Simulation summary

Q: What does HSE03+SOC give for the (001) facet of monoclinic Au3Cu2 in C2/m, No. 12 (t_film = 4.5 Å) (remark: doubtful: it includes the strain energy of another functional's geometry)?
A: The surface energy is 1.17 J/m^2.
Experimentally, Cu0.4Au0.6 (alloy) has a mean surface energy of 0.91 J/m² (1123 K).